Q: What does DFT-r2SCAN give for the 119Sn Mössbauer spectrum of TaCuSn2 (P4/nmm)?
A: The mean isomer shift against CaSnO3 or SnO2 is 1.67 mm/s.

Q: What does DFT-r2SCAN give for the Mössbauer signal from 119Sn nuclei in orthorhombic Au2InSn3 (No. 72)?
A: The mean isomer shift against CaSnO3 or SnO2 is 2.64 mm/s.

Task: estimate the r²SCAN+rVV10 result for the Mössbauer signal from 119Sn nuclei in triclinic SnF3 (No. 2).
Answer: mean isomer shift against CaSnO3 or SnO2 1.77 mm/s

Task: estimate the DFT-r2SCAN result for the 119Sn Mössbauer spectrum of Ba2Pt3Sn4Ge (P-4m2).
Answer: mean isomer shift against CaSnO3 or SnO2 1.90 mm/s

Task: estimate the DFT-r2SCAN result for the Mössbauer signal from 119Sn nuclei in orthorhombic Sc7Sn3 (No. 71).
Answer: mean isomer shift against CaSnO3 or SnO2 1.65 mm/s

Q: What does DFT-r2SCAN give for the Mössbauer signal from 119Sn nuclei in monoclinic Sr3Ag3Sn8 (No. 12)?
A: The mean isomer shift against CaSnO3 or SnO2 is 2.40 mm/s.

Q: What does r²SCAN+rVV10 give for the Mössbauer signal from 119Sn nuclei in rhombohedral Sn3As2Te6 (No. 166)?
A: The mean isomer shift against CaSnO3 or SnO2 is 3.38 mm/s.

Q: What does DFT-r2SCAN give for the Mössbauer signal from 119Sn nuclei in tetragonal Sr2Pd3AlSn4 (No. 115)?
A: The mean isomer shift against CaSnO3 or SnO2 is 1.83 mm/s.

Q: What does DFT-r2SCAN give for the Mössbauer signal from 119Sn nuclei in monoclinic SrGaSn3 (No. 12)?
A: The mean isomer shift against CaSnO3 or SnO2 is 2.41 mm/s.

Q: What does DFT-r2SCAN give for the 119Sn Mössbauer spectrum of Sc2Au2SnSi (Pm)?
A: The mean isomer shift against CaSnO3 or SnO2 is 1.64 mm/s.

Task: estimate the r²SCAN+rVV10 result for the Mössbauer signal from 119Sn nuclei in cubic Rb4SnS4 (No. 218).
Answer: mean isomer shift against CaSnO3 or SnO2 1.25 mm/s

Q: What does DFT-r2SCAN give for the Mössbauer signal from 119Sn nuclei in orthorhombic Ce3Sn5 (No. 63)?
A: The mean isomer shift against CaSnO3 or SnO2 is 2.12 mm/s.

Q: What does DFT-r2SCAN give for the Mössbauer signal from 119Sn nuclei in orthorhombic Ba3Pt2Sn7 (No. 65)?
A: The mean isomer shift against CaSnO3 or SnO2 is 2.25 mm/s.

Q: What does r²SCAN+rVV10 give for the Mössbauer signal from 119Sn nuclei in orthorhombic LiUSn2S5 (No. 36)?
A: The mean isomer shift against CaSnO3 or SnO2 is 3.56 mm/s.

Task: estimate the DFT-r2SCAN result for the Mössbauer signal from 119Sn nuclei in orthorhombic Nb12MoSn3 (No. 47).
Answer: mean isomer shift against CaSnO3 or SnO2 1.42 mm/s

Q: What does DFT-r2SCAN give for the Mössbauer signal from 119Sn nuclei in hexagonal SrIn6Sn4 (No. 187)?
A: The mean isomer shift against CaSnO3 or SnO2 is 2.41 mm/s.

Task: estimate the DFT-r2SCAN result for the Mössbauer signal from 119Sn nuclei in tetragonal ordered Ni3Sn0.75Si0.25 (No. 123).
Answer: mean isomer shift against CaSnO3 or SnO2 1.42 mm/s

Q: What does r²SCAN+rVV10 give for the 119Sn Mössbauer spectrum of Sr2SnSe5 (P21212)?
A: The mean isomer shift against CaSnO3 or SnO2 is 1.60 mm/s.

Q: What does DFT-r2SCAN give for the Mössbauer signal from 119Sn nuclei in trigonal La9Sn3C2 (No. 164)?
A: The mean isomer shift against CaSnO3 or SnO2 is 1.78 mm/s.

Task: estimate the DFT-r2SCAN result for the Mössbauer signal from 119Sn nuclei in monoclinic Sc4Hf2Sn3N3 (No. 15).
Answer: mean isomer shift against CaSnO3 or SnO2 2.07 mm/s

Task: estimate the DFT-r2SCAN result for the 119Sn Mössbauer spectrum of La2AuSn8 (P4/mmm).
Answer: mean isomer shift against CaSnO3 or SnO2 2.59 mm/s

Q: What does DFT-r2SCAN give for the Mössbauer signal from 119Sn nuclei in orthorhombic RhSn2 (No. 64)?
A: The mean isomer shift against CaSnO3 or SnO2 is 1.90 mm/s.

Task: estimate the DFT-r2SCAN result for the 119Sn Mössbauer spectrum of PrMn6Sn6 (Immm).
Answer: mean isomer shift against CaSnO3 or SnO2 1.95 mm/s

Q: What does DFT-r2SCAN give for the Mössbauer signal from 119Sn nuclei in orthorhombic Ca2NiSn6 (No. 38)?
A: The mean isomer shift against CaSnO3 or SnO2 is 2.14 mm/s.